Calculated properties

Compound, Symmetry, System, Method, Remark, Result, experiment
ZrAgAl, -, "(100)-cut slab, about 11 Å thick, with Cu for the outermost Ag", r2SCAN meta-GGA, -, vacuum work function 3.79 eV, -
Ta₇NbN₆, C2/m, -, r2SCAN meta-GGA, -, theoretical Eg 0.00 eV, -
1T-TiTe2, P-3m1, "Sc substituting for Ti, 1 in 9", r²SCAN+D3(BJ), -, lattice parameter along the a axis 3.812 Å; length of lattice vector c 6.526 Å; average bond length at the dopant site (6 nearest neighbors) 2.855 Å; ΔV_atom/V_atom 1.338 %, -
In₄SiGeO₂, C2, -, OFR2, -, theoretical Eg 0.00 eV, -
(010) Ti₂CoNiSi₂ surface, Pmc2₁, 13.8 Å film, HISS, -, vacuum work function 3.62 eV, -
SrNiCu₂Ga₄, R3̄m, "zinc atom occupying a nickel lattice site (Zn_Ni), 1 in 4", DFT (PBEsol), -, density of states N(E) averaged over approximately EF ± 0.4 eV 0.340 states/eV per atom, -
Ti₃IrO, I4/mcm, -, HSE06 hybrid DFT, -, density of states N(E) averaged over approximately EF ± 0.4 eV 0.458 states/eV per atom, -
YPt₅As, P4/mmm, -, optPBE-vdW, -, density of states N(E) averaged over approximately EF ± 0.4 eV 0.293 states/eV per atom, -
(112̄0) Y₂NiZnO₆ surface, R3̄, 8.1 Å film, HISS, -, ionization energy 7.92 eV, -
PdAgS₄, P2/c, "neutral sulfur-on-palladium antisite defect (S_Pd), 24-atom cell, from the pure elements", DFT (PBEsol), doubtful: the cell's symmetry or starting geometry may have kept it from a lower structure, defect formation enthalpy ΔHf 1.51 eV, -
Au₉Sn, C2/m, -, PET-OMat-S (machine-learned potential), -, V/N 18.6 Å^3/atom, -
Heusler MnCo₂Ge, -, "arsenic atom occupying a manganese lattice site (As_Mn), 12.5% As", r2SCAN meta-GGA, -, density of states N(E) averaged over approximately EF ± 0.4 eV 0.344 states/eV per atom; spin polarisation near the Fermi level 52.11 %; total magnetic moment per cell 38.26 μB; largest atomic spin magnetic moment 3.360 μB, -
AgCu8, R-3, -, EAM (force field), -, minimum optical phonon frequency ω_min at the Γ point (imaginary modes negative) 82.71 1/cm, -
Cr₄AuGeC₂, P6̄m2, -, HSE06 hybrid DFT, -, theoretical Eg 0.00 eV, -
indium monoarsenide, P4₂/mnm, -, WC, -, theoretical Eg 0.00 eV, InAs (phase not stated): band gap = 0.36 eV (typical value)
Ba₄MgIn, P4/mmm, -, r2SCAN meta-GGA, -, heat of formation -0.23 eV/atom, -
InVO4, Cmcm, "Na substituting for In, 1 in 6", DD-r²SCANH, doubtful, theoretical width of the largest electronic gap close to EF 3.295 eV, -
(101̄1) Sn₄SbP₂ surface, R3̄m, 7.0 Å film, r2SCAN meta-GGA, -, density of states N(E) averaged over approximately EF ± 0.2 eV 0.297 states/eV per atom, -
gamma′-Pt₃Al, -, "chromium atom occupying an aluminum lattice site (Cr_Al), 1 in 8", DFT (PBEsol), -, ΔE_sub 2.15 eV, -
UB2, P6/mmm, "La substituting for U, 1 in 12", HSE06 hybrid DFT, -, ΔE_sub 2.30 eV, -
MgCd2HgTe4, R3m, "(11-20) surface, 6.9 Å film", PET-OMat-S (machine-learned potential), -, surface formation energy 0.21 J/m2, -
Ni4Zn, I4/m, "(110) surface, 3.9 Å film", r2SCAN meta-GGA, -, surface formation energy 2.61 J/m2, -
La5Ru2Zn, Fmmm, "Hf substituting for La (3-fold site), 1 in 20", optB86b-vdW, -, density of states N(E) averaged over approximately EF ± 0.4 eV 0.971 states/eV per atom, -
LaAl3O6, C2/c, "Sr substituting for La, 1 in 4", r²SCAN+D3(BJ), -, total magnetic moment per cell 1 μB; largest atomic spin magnetic moment 0.369 μB, -